Crystal, Space group, Theory, Result
monoclinic Pb₂VF₈, No. 12, r2SCAN+U shifted to the HSE06 gap, direct absorption edge (α = 1 μm⁻¹) 4.23 eV; theoretical absorption threshold measured from the band-gap energy 0.98 eV; direct absorption edge (α = 10 μm⁻¹) 6.14 eV; optical absorption coefficient for vertical transitions at a wavelength of 589 nm 0.00 per μm; maximum theoretical PV efficiency for a 0.5-micrometer-thick absorber (direct absorption only) 0.3 %
orthorhombic Rb₂Pu₂Br₇, No. 65, r2SCAN+U, mean Bader effective charge Q_B of Rb 0.86 e; mean Bader effective charge Q_B of Pu 1.77 e; mean Bader effective charge Q_B of Br -0.75 e